Simulation summary

Formula; Space group; Case; Method; Remark; γ_surf [J/m^2]
ordered In0.5Ga0.5P0.5Sb0.5; P3m1, No. 156; (11-20) face, 6.3 Å slab; r2SCAN+D3(BJ); doubtful: it includes the strain energy of another functional's geometry; 0.46
Sr6Rh2Ag; P-31m, No. 162; (10-11) face, 9.5 Å slab; HSE06 hybrid DFT; doubtful: it includes the strain energy of another functional's geometry; 0.43
WCoGe; P-62m; (10-10) surface, 15.6 Å film; r2SCAN+rVV10; doubtful: it includes the strain energy of another functional's geometry; 2.68
ordered Mg0.5Zn0.5O; Pmma, No. 51; (100) face, 14.8 Å slab; r2SCAN meta-GGA; -; 0.96